* a Ge dangling bond (backed by three Ge) near the interface of nitrided GeO2 on Ge(001), 0.9 Å into the Ge from interface 1, total charge 0, reaction: Ge• + H2 → Ge-H + H: RPBE (remark: one path at one site in one model; an end point may not be fully relaxed; not checked against measurements) reaction energy from separated reactants to separated products 1.86 eV
* SiO2 on Si0.75Ge0.25(110) pseudomorphic to Si, Si dangling bond (backed by three Si, a centre of the Pb family) near the interface, 0.9 Å into the Si0.75Ge0.25 from interface 1, total charge 0, reaction: Si• + HF → Si-F + H: LC-ωPBE (remark: one path at one site in one model; not checked against measurements) reaction energy from separated reactants to separated products 0.18 eV
* silicon dangling bond with two Si neighbors and one O neighbor, near the interface between Si(001) and HfSiO4, 0.7 Å into the Si from interface 1, the upper (001) face of Si against HfSiO4, total charge 0, reaction: Si• + HF → Si-F + H: r2SCAN+rVV10 (remark: one path at one site in one model; not checked against measurements) reaction energy from separated reactants to separated products -0.24 eV